{"formula": "ScSr2O3", "sg": "Immm, #71", "xc": "DFT (r2SCAN)", "net magnetic moment μ [μ_B/atom]": 0.0}
{"formula": "WGe2 on SiGe(001)", "xc": "DFT (r2SCAN)", "γ_int [J m-2]": 1.23}
{"formula": "Fm-3m SrTe(100) on I-42d CuInS2(110)", "xc": "r²SCAN+rVV10 with HSE06 band edges", "valence-band edge of SrTe above that of CuInS2 [eV]": -0.173, "conduction-band edge of SrTe above that of CuInS2 [eV]": 0.836}
{"formula": "Pnma MoO3(100) on C2/c MgGeO3(110)", "xc": "r²SCAN+rVV10 with HSE06 band edges", "valence-band edge of MoO3 above that of MgGeO3 [eV]": -1.67, "conduction-band edge of MoO3 above that of MgGeO3 [eV]": -3.05}
{"formula": "AlCu2BSe4", "sg": "I-4, #82", "xc": "DFT (r2SCAN)", "clamped-ion permittivity ε∞ computed with the r2SCAN functional": 7.82}
{"formula": "titanium(0001)/potassium chloride (110) (rock salt type) interface", "xc": "r²SCAN+rVV10 with HSE06 band edges", "n-type barrier height [eV]": 1.31}
{"formula": "R-3c Al2O3(01-12) on I-42d CuInSe2(101)", "xc": "r²SCAN+rVV10", "ideal work of separation (W_sep) [J m-2]": 0.459, "closest atomic contact across the interface [angstrom]": 2.22, "interface dipole potential step ΔV [eV]": -0.941}
{"formula": "Pm-3m HoHg(111) on P63/mmc Mg(0001)", "xc": "r²SCAN+rVV10", "ideal work of separation (W_sep) [J m-2]": 1.64, "closest atomic contact across the interface [angstrom]": 2.68, "ΔΦ (HoHg relative to Mg) [eV]": 0.0811}